Computed values

hydroxylated monoclinic HfO2(-111), with 2.3 terminal OH, 2.3 bridging OH and 2.3 H2O per nm², surface Hf atom (bonded to 6 O, and to O of the adsorbate; 2.0 Å below the adsorbate-free surface's top heavy atom) beside intact adsorbed H2O, coverage 0.76 per nm²; HSE06 ΔSCF on r²SCAN+rVV10 geometries (remark: its lab check passed, but had no case like this; less sure for a transition metal in a compound); Hf 4f7/2 binding energy shift relative to the substrate peak 0.28 eV